Compound & Symmetry & Case & Method & Remark & Result & experiment \\
\hline
amorphous In-Ga oxide (In:Ga = 1:2) & - & Ga atom (bonded to 5 O; to 4 O without the defect; 3.67 Å from the defect) at an O vacancy holding one H (charge +1; as H on metal; the missing O was bonded to 1 In and 3 Ga; nearest metals Ga at 2.1 Å, Ga at 2.1 Å, In at 2.2 Å, Ga at 2.4 Å and Ga at 3.2 Å) & DFT (r2SCAN) & not checked against measurements; a learned potential made the glass; without the cell's charged background, about 0.2 eV higher per unit of positive charge; with the core hole its sign may differ & Ga 1s binding energy shift in the initial-state approximation, relative to the Ga mean in the pristine film 0.29 eV; initial-state Ga 1s core-level shift (CLS) from the same atom's binding energy in the pristine structure 0.04 eV & - \\
one Sn atom on free-standing monolayer 1H-MoSe2 with a vacancy of one Mo and three of its Se neighbours (cut from the upper face) & - & - & HSE06+rVV10 on r2SCAN+rVV10 geometries & not checked against measurements; the top is a crossing of two electronic states; assumes that the spin changes freely; leaving the opening costs more & top-to-bottom penetration barrier (E$_{b}$) from the as-landed adsorbed state 0.25 eV; permeation barrier through the sheet from the lower side, relative to the adsorption site where the atom lands 0.38 eV & - \\
dissociative ionization of gas-phase RuO$_{2}$ by electron impact to give RuO⁺ + O + 2e⁻ & - & - & CCSD(T)//ωB97X-D3(BJ) & not checked against measurements; some of this molecule's thresholds have a large triples correction; a ground state's spin is unsure; spin-contaminated & thermochemical threshold at 0 K 14.05 eV & - \\
N at the Σ7 (0001) twist grain boundary in hcp Ru & - & one solute atom per 1.33 nm² & RPBE & the same calculation in r2SCAN missed its lab check & solute trapping energy at the most stable trap site relative to an interstitial site in bulk Ru, negative if trapped -1.38 eV & - \\
α-V$_{2}$O$_{5}$ & - & - & rev-vdW-DF2 & not checked against measurements; has imaginary modes & formation energy per atom -2.39 eV atom⁻¹ & formation enthalpy = -373 kcal/mol (298 K) \\
orthorhombic antipolar ZrO$_{2}$ (space group No. 61, Pbca) containing barium on 3.12% of its cation sites and charge-balancing oxygen vacancies on 1.56% of its O sites & - & clamped to the polar phase's (111) plane at -1% biaxial strain, in its own lowest orientation, one quasi-random Zr31BaO63 cell & DFT (r2SCAN) & not checked against measurements & calculated energy gap (counting any defect levels) 4.24 eV & - \\
cleavage of the SnH$_{2}$–vinyl bond upon electron attachment to the isolated molecule to give the SnH$_{2}$⁻ anion and C$_{2}$H$_{3}$ & - & - & PBE0-D3(BJ)//ωB97X-D3(BJ) & not checked against measurements & thermochemical threshold at 0 K 0.86 eV & - \\
self-trapped holes (a peroxide at charge +2) in amorphous In-Ga-Zn oxide (In:Ga:Zn = 2:3:1) & - & Fermi level at the conduction band minimum, against the perfect film & DD-PBE0 & a learned potential made the glass; not checked against measurements, and a related check on crystals missed & standard deviation over sites at the top of the valence band of the formation energy (charge +2) 0.42 eV & - \\
diamond cubic Si & Fd-3m & Au on Si's site next to interstitial H, charge -2, atom: Si with 3 Si at 2.32 to 2.34 Å and 1 Au at 2.40 Å, 2.4 Å from the defect & PBEsol ΔSCF on r2SCAN geometries & such values missed their lab check; one k-point can split like atoms by about 0.3 eV; the frozen core may make Si's shifts 10 to 20% too large & change in silicon 2p binding energy from its perfect-crystal value -1.02 eV & - \\
an isolated pair of neutral Li and Re atoms & - & lowest electronic state found, relative to the separate atoms & scalar-relativistic MP2 & not checked against measurements; lacks spin-orbit coupling, which matters here; less sure, as one determinant describes the pair poorly & interaction energy at a separation of 2.2 Å 0.238 eV & - \\
CoSi$_{2}$ & Fm$\bar{3}$m & Ru impurity, rich limits set by the pure elements or spontaneous vacancies, ignoring other compounds & optB86b-vdW on r2SCAN geometries & not checked against measurements & equilibrium activation energy for diffusion by the interstitial mechanism, relative to its most stable site (Co-rich limit) 2.56 eV; equilibrium activation energy for diffusion by the interstitial mechanism, relative to its most stable site (Si-rich limit) 2.65 eV & - \\
MgO & - & C substitutional on O, charge +3, spin 1/2, about Cs symmetry, nucleus: Mg with 5 O at 1.88 to 2.32 Å and 1 C at 1.97 Å, 1.97 Å from the atom with the most spin & DD-PBE0 on HSE06 geometries & this charge is never the stable one & e²qQ/h for ²⁵Mg 9.95 MHz; local spin population from Voronoi analysis 0.064 electrons & - \\